Calculated properties

## monoclinic ordered Hf₀.₇₅Zr₀.₂₅S₂ in C2/m, +3% biaxial strain in (100), no Poisson relaxation
PBE+D3(BJ) results
hole eff. mass (directional harmonic avg.): 0.777 m0
direction-averaged in-plane stress σip (positive for tension): 4.575 GPa

## rhombohedral ordered Sn₀.₅Ge₂.₅N₄ in R-3m
PBEsol results
remark: doubtful
hole eff. mass (directional harmonic avg.): 0.820 m0

## triclinic Ga₃Al₃AsP₅ in P1, at 0.5 GPa
LDA results
hole eff. mass (directional harmonic avg.): 0.247 m0

## hexagonal ordered W₀.₅Mo₀.₅S₂ in P-6m2, -3% equibiaxial strain in (0001)
PBE+D3(BJ) results
hole eff. mass (directional harmonic avg.): 0.838 m0
energy relative to the unstrained structure: 31.02 meV atom⁻¹
direction-averaged in-plane stress σip (positive for tension): -9.864 GPa